Computed values

With HSE06+rVV10 on r2SCAN+rVV10 geometries, we obtain for single Sc atom on unsupported 1H-phase WSe2 monolayer with one W atom removed (remark: not checked against measurements; a trap on the path costs more to leave; from below, a trap on the path costs more to leave; leaving the opening costs more; this method shows no barrier at that structure) a penetration barrier from above, relative to the landing site of -0.06 eV and an out-of-plane diffusion barrier across the sheet from the bottom side, from the landing site of -0.06 eV. With r2SCAN, we obtain for the Si_{Hf}–F_{O} complex in ordered Hf0.5Zr0.5O2 (#7) (polar orthorhombic polymorph, (001) planes occupied alternately by hafnium and zirconium, defect of net charge +1 at the oxygen position 2.04 to 2.13 Å from 2 Hf and 2.17 Å from 1 Zr) a QTAIM charge of a single O atom 1.6 Å away from the defect centre of -1.52 e, a QTAIM charge of a single O atom 1.8 Å away from the defect centre of -1.51 e, a QTAIM charge of a single O atom 2.5 Å away from the defect centre of -1.51 e, a mean Bader charge on 2 O atoms at 2.6 Å from the defect centre of -1.29 e, an O QTAIM charge (single atom, 3.0 Å from the defect centre, lower-valued of 2 site types there) of -1.51 e and a net Bader charge of one oxygen atom located 3.0 Å from the center of the defect, for the higher-valued of 2 kinds of site there of -1.27 e.